Computed values

HfZrO₄ [Pc], defect pair of silicon incorporated on the hafnium sublattice and strontium incorporated on the hafnium sublattice, polar orthorhombic phase, Hf and Zr in alternate (001) planes, charge -1, spin 1/2, about C1 symmetry, nucleus: O with 1 O at 2.07 Å, 1 Hf at 2.14 Å and 2 Zr at 2.15 to 2.27 Å, with the most spin
functional: HSE
remark: this charge is never the stable one
net p spin on the atom (in its PAW sphere): 0.507 electrons

monoclinic ZrO₂, cobalt incorporated on the zirconium sublattice, charge +1, spin 2, about C1 symmetry, nucleus: O with 1 Co at 2.08 Å and 3 Zr at 2.11 to 2.23 Å, 2.08 Å from the atom with the most spin
functional: HSE
remark: a lower, rearranged state exists; the ground state is unsure
net p spin on the atom (in its PAW sphere): 0.084 electrons